First-principles data

1. SrNi2Rh3 (P6/mmm, no. 191): r2SCAN average net Bader charge per Sr atom 1.37 e, average net Bader charge per Ni atom -0.01 e, average net Bader charge per Rh atom -0.45 e
2. Ba2CeAcSe4 (P2/m, no. 10): r²SCAN+rVV10 average net Bader charge per Ba atom 1.29 e, average net Bader charge per Ce atom 1.63 e, average net Bader charge per Ac atom 1.81 e, average net Bader charge per Se atom -1.50 e
3. Y2HfRh3 (P-3m1, no. 164): r2SCAN average net Bader charge per Y atom 1.62 e, average net Bader charge per Hf atom 1.58 e, average net Bader charge per Rh atom -1.61 e
4. Y5Ir2 (C2/c, no. 15): r2SCAN average net Bader charge per Y atom 1.27 e, average net Bader charge per Ir atom -3.18 e